Calculated properties

r2SCAN meta-GGA predicts that InBi (P2/m) (ordered, space group P2/m, 42% unlike pairs) (remark: doubtful) has an energy relative to the P2/m order with 50% unlike pairs of 12.49 meV/atom.